Calculated properties

## dissociation of adsorbed SiHI2 into SiHI* and I* on Si-terminated Mo3Si(110)
optB88-vdW//rev-vdW-DF2 results
remark: not checked against measurements
reaction energy (each species adsorbed separately): -0.02 eV

## elementary step SiHCl3* → SiCl3* + H* on the Si-terminated (011) surface of IrSi (axes b < a < c)
r²SCAN+rVV10//rev-vdW-DF2 results
remark: not checked against measurements
reaction energy (each species adsorbed separately): -1.67 eV

## the reaction CH3CH2CHC* → CH3CHCHC* + H* on Ir(211)
rev-vdW-DF2 results
remark: not checked against measurements
reaction energy (each species adsorbed separately): -0.60 eV

## clean (001)-oriented slab of monoclinic HfO2, etch step HBr(g) → Br (on 2 Hf) + H (on 1 O) (HBr splitting its H-Br bond, starting over Hf and O), 1.06 nm² surface cell
rev-vdW-DF2//r²SCAN+rVV10 results
remark: not checked against measurements; the surface is metastable, as it has a lower form
reaction energy (from the separated reactants to the product): -1.39 eV

## RhF4* dissociation to RhF3* + F* at the (111) surface of rhodium
RPBE//rev-vdW-DF2 results
remark: this method puts whole depositions too far uphill
reaction energy (each species adsorbed separately): 0.00 eV

## fluorinated α-Al2O3(0001), with 15.3 F per nm², ligand transfer F* + Si(CH3)3(NMe2) → NMe2* + SiF(CH3)3, which hands NMe2 to a top Al atom (originally bonded to 3 O and 3 F), 1.37 nm² cell
RPBE//r²SCAN+rVV10 results
remark: not checked against measurements; a surface atom is also pulled from its site
reaction energy (from the separated reactants to the adsorbed products, before desorption): 1.69 eV

## the reaction SiO* → O* + Si* on Mo(110) precovered with 16.9 Si per nm², 1.12 nm² cell
optB88-vdW//rev-vdW-DF2 results
remark: not checked against measurements; the surface itself rearranges; the layer rearranges into a higher form than its reference, and a lower one may exist
reaction energy (each species adsorbed separately): -0.18 eV

## β-Mo2N(001) surface reaction Mo(NH)I4(ad) + H(ad) → Mo(NH)I3(ad) + HI(ad) (Mo/N termination)
optB88-vdW//rev-vdW-DF2 results
remark: this method puts whole depositions too far uphill; a pose with a barely broken bond is lower; close to its periodic image, so may depend on the cell's size; the program warned about an electronic state
reaction energy (each species adsorbed separately): 1.04 eV

## slab of Si(111) whose top-layer atoms are each capped with one F, etch step (*Si)2SiF2 + H2O(g) → (*Si)SiF2(OH) + *SiH (H2O breaking the Si-Si back bond; once the site has reacted with 1 F2), 1.15 nm² surface cell
rev-vdW-DF2//r²SCAN+rVV10 results
remark: not checked against measurements; an adsorbed atom starts beneath the surface; other bonds change too
reaction energy (from the separated reactants to the product): -0.77 eV

## dissociation of BHN(C(CH3)(NCH(CH3)2))(CH(CH3)2)* into iPr-amd* and BH* on the Cu(111) surface, iPr-amd: N,N'-diisopropylacetamidinate
rev-vdW-DF2 results
remark: not checked against measurements
reaction energy (each species adsorbed separately): 1.04 eV

## CH3CO* dissociation to CH2CO* + H* at the (111) surface of nickel
rev-vdW-DF2 results
remark: not checked against measurements
reaction energy (each species adsorbed separately): 0.20 eV

## H2O(a) + O(a) → 2 OH(a) step at the CoSi2(111) surface terminated by Si atoms
optB88-vdW//rev-vdW-DF2 results
remark: not checked against measurements
reaction energy (each species adsorbed separately): -0.96 eV

## reaction Ru(chd)(CO)* → Ru(chd)* + CO* on Ru(10-15), chd: 1,3-cyclohexadiene
optB88-vdW//rev-vdW-DF2 results
remark: this method puts whole depositions too far uphill
reaction energy (each species adsorbed separately): -0.32 eV

## O-terminated TiN(111) with 1 ML O on the sites of the next N layer and H on 1/3 of the O atoms, reaction O-H* + Ru(EtCp)(NC4H4) → O-Ru(NC4H4)* + EtCpH (Ru(EtCp)(NC4H4) = (ethylcyclopentadienyl)(pyrrolyl)ruthenium), 0.93 nm² supercell
RPBE//r²SCAN+rVV10 results
remark: not checked against measurements
reaction energy (from the separated reactants to the adsorbed products): 2.56 eV
reaction energy (from the separated reactants to the separated products): 1.65 eV
desorption energy of the gaseous product: -0.91 eV

## reaction Ru(acac)2(CO)* → Ru(acac)(CO)* + acac* on Al-terminated RuAl(100), acac: acetylacetonate
rev-vdW-DF2 results
remark: this method puts whole depositions too far uphill
reaction energy (each species adsorbed separately): -0.20 eV

## clean NiAl(110) surface, reaction H2 → H* + H*, 0.92 nm² supercell
RPBE//r²SCAN+rVV10 results
remark: not checked against measurements
reaction energy (from the separated reactants to the adsorbed products, with the surface annealed): -0.32 eV